Computed values

r2SCAN gives ZrNb3 (#71) a 11 component of the elastic stiffness tensor in Voigt notation of 216 GPa, a 12 component of the elastic stiffness tensor in Voigt notation of 118 GPa, a 13 component of the elastic stiffness tensor in Voigt notation of 104 GPa, a 22 component of the elastic stiffness tensor in Voigt notation of 178 GPa, a 23 component of the elastic stiffness tensor in Voigt notation of 129 GPa and a 33 component of the elastic stiffness tensor in Voigt notation of 206 GPa. r2SCAN gives Hf2FeP (#11) a 11 component of the elastic stiffness tensor in Voigt notation of 290 GPa, a 12 component of the elastic stiffness tensor in Voigt notation of 104 GPa, a 13 component of the elastic stiffness tensor in Voigt notation of 83.1 GPa, a 22 component of the elastic stiffness tensor in Voigt notation of 246 GPa, a 23 component of the elastic stiffness tensor in Voigt notation of 123 GPa and a 33 component of the elastic stiffness tensor in Voigt notation of 243 GPa. r2SCAN+rVV10 gives C8H10N4O5 (#2) a 45 component of the elastic stiffness tensor in Voigt notation of -2.0 GPa, a 46 component of the elastic stiffness tensor in Voigt notation of -1.5 GPa and a 56 component of the elastic stiffness tensor in Voigt notation of -1.4 GPa. r2SCAN gives Nb2W3Mo2 (#12) a 44 component of the elastic stiffness tensor in Voigt notation of 95.2 GPa, a 55 component of the elastic stiffness tensor in Voigt notation of 114 GPa, a 66 component of the elastic stiffness tensor in Voigt notation of 94.8 GPa, a 15 component of the elastic stiffness tensor in Voigt notation of -24.2 GPa, a 25 component of the elastic stiffness tensor in Voigt notation of 0.1 GPa and a 35 component of the elastic stiffness tensor in Voigt notation of 23.3 GPa. r2SCAN gives Rb2Sb4O11 (#12) a 46 component of the elastic stiffness tensor in Voigt notation of 3.6 GPa. r2SCAN predicts that GeB4O7 (#31) has a 44 component of the elastic stiffness tensor in Voigt notation of 103 GPa, a 55 component of the elastic stiffness tensor in Voigt notation of 119 GPa and a 66 component of the elastic stiffness tensor in Voigt notation of 130 GPa. r2SCAN predicts that MgB7 (#74) has a 44 component of the elastic stiffness tensor in Voigt notation of 153 GPa, a 55 component of the elastic stiffness tensor in Voigt notation of 240 GPa and a 66 component of the elastic stiffness tensor in Voigt notation of 189 GPa. r2SCAN gives Lu2MgS4 thiospinel a 11 component of the elastic stiffness tensor in Voigt notation of 97.1 GPa, a 12 component of the elastic stiffness tensor in Voigt notation of 57.2 GPa and a 44 component of the elastic stiffness tensor in Voigt notation of 36.9 GPa. r2SCAN gives Ag2Cr2GeS6 (#12) a 46 component of the elastic stiffness tensor in Voigt notation of 2.8 GPa. r2SCAN predicts that BaTa2N4 (Cc) has a 11 component of the elastic stiffness tensor in Voigt notation of 80.0 GPa, a 12 component of the elastic stiffness tensor in Voigt notation of 35.6 GPa, a 13 component of the elastic stiffness tensor in Voigt notation of 51.9 GPa, a 22 component of the elastic stiffness tensor in Voigt notation of 45.3 GPa, a 23 component of the elastic stiffness tensor in Voigt notation of 17.3 GPa and a 33 component of the elastic stiffness tensor in Voigt notation of 58.5 GPa. r2SCAN gives MnV2Se2S2 (#12) a 11 component of the elastic stiffness tensor in Voigt notation of 134 GPa, a 12 component of the elastic stiffness tensor in Voigt notation of 31.3 GPa, a 13 component of the elastic stiffness tensor in Voigt notation of 38.7 GPa, a 22 component of the elastic stiffness tensor in Voigt notation of 147 GPa, a 23 component of the elastic stiffness tensor in Voigt notation of 47.9 GPa and a 33 component of the elastic stiffness tensor in Voigt notation of 140 GPa. r2SCAN+rVV10 gives CoBi3 (#14) a 44 component of the elastic stiffness tensor in Voigt notation of 14.4 GPa, a 55 component of the elastic stiffness tensor in Voigt notation of 5.9 GPa, a 66 component of the elastic stiffness tensor in Voigt notation of 14.2 GPa, a 15 component of the elastic stiffness tensor in Voigt notation of 3.2 GPa, a 25 component of the elastic stiffness tensor in Voigt notation of 10.2 GPa and a 35 component of the elastic stiffness tensor in Voigt notation of 0.3 GPa.